First-principles data

Calculations on the elementary step CH2OH* + * → HCHO* + H* on Ni2Al3(10-11) with Al termination with rev-vdW-DF2 yield a transition-state O–H bond length for the bond being broken of 1.36 Å, a modulus of the imaginary harmonic frequency of the transition structure on a rigid slab of 1387 cm⁻¹, a net charge on the adsorbate at the saddle point (Bader partitioning) of -1.53 e and a ZPE correction to E_a,fwd of -0.19 eV.
With rev-vdW-DF2, we obtain for the reaction OH* → H* + O* on Si/Ti-terminated C54-TiSi2(131) (axes a < b < c) (remark: the surface itself rearranges) a transition-state O–H bond length for the bond being broken of 1.36 Å, a modulus of the imaginary harmonic frequency of the transition structure on a rigid slab of 1194 cm⁻¹, a net charge on the adsorbate at the saddle point (Bader partitioning) of -1.16 e and a ZPE correction to E_a,fwd of -0.13 eV.